DFT results

Task: estimate the rev-vdW-DF2 on r2SCAN+rVV10 geometries result for Al single atom + V_Te(top) + V_Te(bottom), same column, in free-standing 1H-MoTe2 monolayer (remark: not checked against measurements; may not be converged; a trap on the path costs more to leave; leaving the opening costs more).
Answer: energy barrier for passing through the monolayer from the landing site 0.32 eV

Q: What does rev-vdW-DF2 on r2SCAN+rVV10 geometries give for In single atom + V_S(top) + V_S(bottom), same column, in free-standing 1H-MoS2 monolayer (remark: not checked against measurements)?
A: The energy barrier for passing through the monolayer from the landing site is 4.47 eV.

Task: estimate the RPBE on r2SCAN+rVV10 geometries result for isolated Cd atom on defective free-standing ML 1H-WSe2 (one V_Se, upper Se sublayer) (remark: not checked against measurements).
Answer: through-layer migration barrier for an atom landing on the upper face, relative to its landing site 5.18 eV and out-of-plane diffusion barrier across the sheet from the bottom side, from the landing site 5.89 eV

Q: What does r2SCAN+rVV10 give for one Y atom on free-standing monolayer 1H-MoS2 with two neighbouring empty S columns (remark: not checked against measurements; leaving the opening costs more)?
A: The energy barrier for passing through the monolayer from the landing site is 3.18 eV.

Task: estimate the RPBE on r2SCAN+rVV10 geometries result for one Mo atom on suspended graphene with a C mono-vacancy under 6% tensile biaxial strain (remark: not checked against measurements; leaving the opening costs more).
Answer: energy barrier for passing through the monolayer from the landing site 2.00 eV

Task: estimate the HSE06+rVV10 on r2SCAN+rVV10 geometries result for one Mo atom on free-standing monolayer 1H-MoSe2 with one Mo vacancy (remark: not checked against measurements; a trap on the path costs more to leave; leaving the opening costs more; this method shows no barrier at that structure).
Answer: energy barrier for passing through the monolayer from the landing site -0.05 eV

Task: estimate the RPBE on r2SCAN+rVV10 geometries result for one Cd atom on a free-standing graphene membrane with a H-terminated nanopore made by removing one six-membered ring, with 6 rim atoms bearing one H each (remark: not checked against measurements).
Answer: energy barrier for passing through the monolayer from the landing site 2.71 eV

Task: estimate the rev-vdW-DF2 on r2SCAN+rVV10 geometries result for one Mn atom on free-standing monolayer 1H-MoSe2 with a vacancy of one Mo and three of its Se neighbours (cut from the upper face) (remark: not checked against measurements; the top is a crossing of two electronic states; assumes that the spin changes freely; leaving the opening costs more; this method shows no barrier at that structure).
Answer: through-layer migration barrier for an atom landing on the upper face, relative to its landing site -0.01 eV and out-of-plane diffusion barrier across the sheet from the bottom side, from the landing site -0.03 eV